crystal & symmetry & system & theory & remark & result \\
\hline
Co4Ni8Cu & C2/m & (100) surface, 11.6 Å film & r2SCAN & - & work function 4.34 eV \\
Cu$_2$HgI$_4$ & P-42m & neutral iodine monovacancy, 28-atom cell, from the pure elements & r2SCAN & - & formation energy 1.64 eV \\
HfZrMoZn & P4mm & - & HSE06 & doubtful: it includes the strain energy of another functional's geometry & formation energy -0.16 eV/atom \\
Ti$_2$Pd$_3$In & P-3m1 & zinc dopant on a palladium site (next to 1 In, 6 Pd and 7 Ti), 1 in 18 & BEEF-vdW & - & density of states within about 0.4 eV of the Fermi level 0.972 states/eV per atom \\
TiNb$_2$Ga$_4$ & I4/mmm & hafnium dopant on a titanium site, 1 in 4 & r2SCAN & - & density of states within about 0.4 eV of the Fermi level 0.360 states/eV per atom \\
CaAg$_2$GaS$_4$ & I-42m & phosphorus dopant on a sulfur site, 1 in 16 & r2SCAN & - & density of states within about 0.4 eV of the Fermi level 0.251 states/eV per atom \\
V3Ga2N & P4132 & P substituting for N, 1 in 4 & HSE06 & - & density of states within about 0.4 eV of the Fermi level 0.421 states/eV per atom \\
Sc2SeSTe & Cm & - & r2SCAN+rVV10 & - & mean distance from Se to its 3 nearest neighbours 2.705 Å; mean distance from S to its 3 nearest neighbours 2.633 Å \\